First-principles data

| compound | space group | case | functional | remark | result |
|---|---|---|---|---|---|
| half-Heusler MnCoSb | F-43m | - | PBEsol | doubtful | density of electronic states g(E) within roughly 0.2 eV on either side of the Fermi level 0.909 states/eV per atom; spin polarization P close to the Fermi level 4.55 % |
| Ti2Hf2Si3Ge | Pm | - | LAK | - | density of electronic states g(E) within roughly 0.2 eV on either side of the Fermi level 0.290 states/eV per atom |
| B2 LaMg | Pm-3m | - | WC | - | density of electronic states g(E) within roughly 0.2 eV on either side of the Fermi level 1.019 states/eV per atom; mean magnitude of the group velocity on the Fermi surface 3.701 10⁵ m/s; Voigt–Reuss–Hill shear modulus 21.25 GPa; aggregate Young's modulus Y (VRH) 53.57 GPa; C11 48.60 GPa; C12 31.55 GPa |
| Fe2YLaO6 | P4/mmm | - | r2SCAN+rVV10 | - | density of electronic states g(E) within roughly 0.2 eV on either side of the Fermi level 0.305 states/eV per atom; spin polarization P close to the Fermi level -47.98 %; largest local magnetic moment (spin contribution) 3.169 Bohr magnetons |
| η-Hf3N2 | R-3m | - | r2SCAN | - | density of electronic states g(E) within roughly 0.2 eV on either side of the Fermi level 0.254 states/eV per atom |
| LiZr2S4 | C2/m | -1.2% biaxial strain in the (100) plane | PBE | - | density of electronic states g(E) within roughly 0.2 eV on either side of the Fermi level 0.315 states/eV per atom; energy difference ΔE with respect to the unstrained lattice 2.895 meV atom⁻¹; ⟨σ∥⟩ (tension positive) -1.941 GPa |
| copper monoxide | - | 2D slab | PBEsol | - | density of electronic states g(E) within roughly 0.2 eV on either side of the Fermi level 0.432 states/eV per atom; average in-plane Young's modulus of the sheet 84.92 N/m |
| Fe3CoB2 | Fmm2 | - | optB86b-vdW | - | density of electronic states g(E) within roughly 0.2 eV on either side of the Fermi level 0.742 states/eV per atom; spin polarization P close to the Fermi level -13.57 %; largest local magnetic moment (spin contribution) 1.903 Bohr magnetons |